Calculated properties

low-density a-InGaZnO4 (ρ = 5.24 g/cm³), O atom (bonded to 1 In, 2 Ga and 1 Zn at 1.90 to 2.37 Å), pristine structure from quench run 1; r2SCAN (remark: such values missed their lab check; a learned potential made the glass); quadrupole coupling C_Q of ¹⁷O 3.73 MHz; field-gradient asymmetry η 0.35